1. TaIr₂Ga (I4/mmm, no. 139), (100)-oriented surface, 4.0 Å thin film: r2SCAN density of electronic states g(E) within roughly 0.2 eV on either side of the Fermi level 0.844 states/eV per atom
2. Sc₃SeS₂ (Immm, no. 71): MS-B86bl density of electronic states g(E) within roughly 0.2 eV on either side of the Fermi level 0.526 states/eV per atom
3. Ti₄Mo (P2₁/m, no. 11): rev-vdW-DF2 density of electronic states g(E) within roughly 0.2 eV on either side of the Fermi level 1.366 states/eV per atom
4. TiPd₇ (I4/mmm, no. 139), (100)-oriented surface, 7.7 Å thin film: HSE06 density of electronic states g(E) within roughly 0.2 eV on either side of the Fermi level 0.316 states/eV per atom
5. Be₂Re (P6₃/mmc, no. 194), (101̄0)-oriented surface, 11.3 Å thin film: HISS density of electronic states g(E) within roughly 0.2 eV on either side of the Fermi level 0.295 states/eV per atom
6. Hf2ZrC2N (P3m1), (11-20) surface, 9.8 Å film: r2SCAN+SOC density of electronic states g(E) within roughly 0.2 eV on either side of the Fermi level 0.285 states/eV per atom
7. BaMn2Ge2 (I4/mmm), (100) surface, 8.1 Å film: r2SCAN density of electronic states g(E) within roughly 0.2 eV on either side of the Fermi level 0.411 states/eV per atom, DOS spin polarization near EF 43.39 %, largest local spin magnetic moment μ_spin 3.281 μ_B
8. Mg2ScPd (F-43m), (110) surface, 7.1 Å film: r2SCAN density of electronic states g(E) within roughly 0.2 eV on either side of the Fermi level 0.786 states/eV per atom
9. BaCuSi (P6̄m2, no. 187), (112̄0)-oriented surface, 6.2 Å thin film: LDA density of electronic states g(E) within roughly 0.2 eV on either side of the Fermi level 0.707 states/eV per atom
10. BaRhIrSn₂ (P4/nmm, no. 129): r2SCAN density of electronic states g(E) within roughly 0.2 eV on either side of the Fermi level 0.706 states/eV per atom
11. SrPd2GaSn (P4/nmm), (100) surface, 4.6 Å film: r2SCAN density of electronic states g(E) within roughly 0.2 eV on either side of the Fermi level 0.452 states/eV per atom
12. Zr₂Ti₃RuN₆ (C2/m, no. 12), (010)-oriented surface, 13.8 Å thin film: r2SCAN+D3(BJ) density of electronic states g(E) within roughly 0.2 eV on either side of the Fermi level 0.599 states/eV per atom
13. YScAgCu, film with its surfaces parallel to the (110) planes, film thickness ~10 Å: HSE12 density of electronic states g(E) within roughly 0.2 eV on either side of the Fermi level 0.569 states/eV per atom
14. CoFe (Pm-3m), (110) surface, 4.0 Å film: HSE12s density of electronic states g(E) within roughly 0.2 eV on either side of the Fermi level 0.191 states/eV per atom, DOS spin polarization near EF 7.42 %, largest local spin magnetic moment μ_spin 3.390 μ_B
15. Mg₄ZnSn₃ (P4/mmm, no. 123), (110)-oriented surface, 11.3 Å thin film: HSE06 density of electronic states g(E) within roughly 0.2 eV on either side of the Fermi level 0.351 states/eV per atom
16. Ba2Pt6GaAs (R-3m), (11-20) surface, 10.0 Å film: r2SCAN density of electronic states g(E) within roughly 0.2 eV on either side of the Fermi level 0.455 states/eV per atom
17. BaScSn (P4/nmm, no. 129): HSE06 density of electronic states g(E) within roughly 0.2 eV on either side of the Fermi level 0.884 states/eV per atom
18. Hf4AlC2Se (P-6m2), (11-20) surface, 8.3 Å film: vdW-DF3-opt1 density of electronic states g(E) within roughly 0.2 eV on either side of the Fermi level 0.553 states/eV per atom
19. MgPd₂As (Pnma, no. 62), (001)-oriented surface, 14.0 Å thin film: PBEsol density of electronic states g(E) within roughly 0.2 eV on either side of the Fermi level 0.412 states/eV per atom
20. Mg₂Sc₂Zr, film with its surfaces parallel to the (001) planes, around 11 Å in thickness, indices relative to the ordered structure's axes, outermost Mg exchanged for Ag: r2SCAN density of electronic states g(E) within roughly 0.2 eV on either side of the Fermi level 0.885 states/eV per atom
21. AgTeSe₄ (P2/c, no. 13), (110)-oriented surface, 11.9 Å thin film: PBEsol density of electronic states g(E) within roughly 0.2 eV on either side of the Fermi level 0.419 states/eV per atom
22. PtPd (P6̄m2, no. 187), (112̄0)-oriented surface, 12.2 Å thin film: LDA (remark: doubtful) density of electronic states g(E) within roughly 0.2 eV on either side of the Fermi level 1.996 states/eV per atom
23. MgRh₃In₂ (P3̄m1, no. 164), (101̄0)-oriented surface, 3.9 Å thin film: LDA density of electronic states g(E) within roughly 0.2 eV on either side of the Fermi level 1.241 states/eV per atom
24. Sc₃RuAl₃Sn₂ (P6̄2m, no. 189), (101̄0)-oriented surface, 12.0 Å thin film: vdW-DF-cx density of electronic states g(E) within roughly 0.2 eV on either side of the Fermi level 0.491 states/eV per atom